4H-SiC, potassium incorporated on the silicon sublattice (K_{Si}), +1 charge state with 2 unpaired electrons, at the Si k site of the 4H polytype, orientationally averaged, excluding scattering by free carriers
functional: r²SCAN + T-matrix and Boltzmann transport
remark: this method missed its lab check on dopants that give free carriers; the defect's scattering is probably a little low; leaves out scattering by the defect's spin or reorientation; rough, as it's largely extrapolated to long waves
lattice part of the thermal conductivity at 300 K with 1 × 10²¹ defects per cm³: 57.4 W/m·K